crystal & case & functional & new P-B bond length in the product [Å] & new H-Ge bond length in the product [Å] \\
\hline
clean Ge(001)-2x1 & reaction PH3(g) → PH2* + H* (dissociative adsorption; PH2 goes to the B atom and H to the Ge atom) at the two atoms of one dimer (bare Ge and bare B), 2.56 nm² cell & r2SCAN+rVV10 & 1.96 & 1.54 \\